{"formula": "BaMgSn2O6", "sg": "P4/mmm", "xc": "HSE", "theoretical direct band gap [eV]": 3.84}
{"formula": "C4H12NBr", "sg": "P4/nmm", "xc": "r2SCAN+rVV10", "bulk modulus B [GPa]": 15}
{"formula": "calcium ferrate(IV) (CaFeO3)", "sg": "Pnma", "case": "(010) surface", "xc": "r²SCAN", "surface energy [J/m²]": 0.99}
{"formula": "CaAgF3", "sg": "R3c", "xc": "r²SCAN", "E_form [eV/atom]": -2.94}
{"formula": "ordered Mg0.5Hg0.5O", "sg": "R-3m", "xc": "r²SCAN", "net spin moment [μ_B/atom]": 0.00}
{"formula": "Ru3IrO8", "sg": "Immm", "xc": "r²SCAN", "maximum local magnetic moment [μB]": 0.66, "magnetisation μ0M [T]": 0.05, "absolute value of the spin polarization at EF [%]": 6, "magnetic energy difference ΔE = E_other − EFM (lowest-energy other order) [meV per magnetic atom]": -11}
{"formula": "ScMgIn", "sg": "P6_3/mmc", "xc": "r²SCAN", "shear modulus [GPa]": 39, "E-modulus [GPa]": 97}
{"formula": "TbFe2Al", "sg": "P-3m1", "xc": "r²SCAN", "E_form [eV/atom]": -0.18}
{"formula": "lithium iron silicate (Li2FeSiO4)", "sg": "Pmn2_1", "xc": "r2SCAN+U", "shear modulus [GPa]": 48, "E-modulus [GPa]": 124}
{"formula": "Y3ZnN(100) surface", "sg": "Pnma", "xc": "r²SCAN", "WF [eV]": 2.58}
{"formula": "rhombohedral aluminum fluoride", "xc": "r²SCAN", "ρ [g/cc]": 3.24, "energy relative to the most stable decomposition products [meV/atom]": -3833, "cohesive energy [eV/atom]": 5.43, "experiment": "density 3.07 g/cm³ (288 to 298 K), cohesive energy 5.35 eV per atom (heats of formation)"}
{"formula": "orthorhombic copper germanide(021) surface", "xc": "r²SCAN", "surface energy [J/m²]": 1.06}
{"formula": "LiMoN2(01-18) surface", "sg": "R3m", "xc": "r²SCAN", "surface energy [J/m²]": 0.92}
{"formula": "Rb3TaTe3Se", "sg": "R3m", "xc": "HSE06 with spin-orbit coupling", "Eg,dir − Eg (HSE06+SOC) [eV]": 0.00, "HSE06 band gap reduction due to spin-orbit coupling [eV]": 0.12}
{"formula": "GdMgPd", "sg": "P-62m", "xc": "r²SCAN", "ρ [g/cc]": 7.24, "energy relative to the most stable decomposition products [meV/atom]": -15, "cohesive energy [eV/atom]": 3.92, "density of states at the Fermi energy [per eV per atom]": 0.64}
{"formula": "MnRu3", "sg": "P6_3/mmc", "xc": "r²SCAN", "atomic volume [A^3/atom]": 13.5}
{"formula": "TiSnO4", "sg": "P-42_1m", "xc": "r²SCAN", "bulk modulus B [GPa]": 219}
{"formula": "Ag2ZnMnO4", "sg": "P2/m", "xc": "r2SCAN+U", "maximum local magnetic moment [μB]": 2.71, "magnetisation μ0M [T]": 0.00, "magnetic energy difference ΔE = E_other − EFM (lowest-energy other order) [meV per magnetic atom]": -3}
{"formula": "Zr5Sn3(10-12) surface", "sg": "P6_3/mcm", "xc": "r²SCAN", "WF [eV]": 4.04}
{"formula": "orthorhombic perovskite yttrium scandate(121) surface", "xc": "r²SCAN", "valence band maximum below the vacuum level [eV]": 6.41}
{"formula": "Mn5GeSi2", "sg": "Amm2", "xc": "PBEsol+DMFT at 600 K with a fixed double counting, paramagnetic", "Eg (DMFT, paramagnetic) [eV]": 0.0, "largest single-axis instantaneous local moment from dynamical mean-field theory [μB]": 3.21, "max. long-lived local moment mz (DMFT, PM phase) [μB]": 2.90}
{"formula": "Lu3HgN", "sg": "Pm-3m", "xc": "r²SCAN", "bulk modulus B [GPa]": 108}
{"formula": "Zr2CoCuSn2", "sg": "I-42d", "case": "double counting: fixed, bands: pbesol, kelvin: 600", "xc": "PBEsol+DMFT at 600 K with a fixed double counting, paramagnetic", "Eg (DMFT, paramagnetic) [eV]": 0.3, "DMFT persistent local moment [μB]": 0.04, "instantaneous on-site magnetic moment m_inst (DMFT) [μB]": 1.399}
{"formula": "2H-molybdenum diselenide", "xc": "r2SCAN+rVV10", "atomic volume [A^3/atom]": 20.6}